Calculated properties

1. one Rh atom filling a single Sc vacancy 0.2 Å beneath the Al/Sc-terminated (111) facet of Al₃Sc: rev-vdW-DF2 (remark: this method missed its lab check on pure metals) substitutional formation energy E_form (Rh supplied by solid rhodium, Sc removed to solid scandium) 0.19 eV, E_segr from a like site at 4.9 Å depth to this site (negative if exothermic) -0.84 eV
2. substitutional C at the Ti site 4.6 Å below the Si/Ti-terminated C54-TiSi₂(131) surface, axes a < b < c, C relaxes off the site: rev-vdW-DF2 (remark: this method missed its lab check on pure metals) ΔE for host + CH₄(g) → host with C in place of one Ti + 2 H₂(g) + Ti(s) 6.18 eV